Computed values

At the B3LYP-D4/C-PCM with 12 explicit outer waters level, aqueous [Cu(S2O3)(H2O)3] (square pyramidal, doublet, ligand bound by 1 S and 1 sulfuryl O; ligand, in any protonation state: thiosulfate) shows a mean bond length from Cu to the ligand's sulfuryl O of 2.025 Å, an average distance between Cu and the ligand's coordinating S of 2.355 Å, a ⟨r(Cu–OH2)⟩ of 2.106 Å, a number of H-bonds donated to outer-shell waters of 6 and a number of H-bonds accepted by the solute from the outer waters of 6.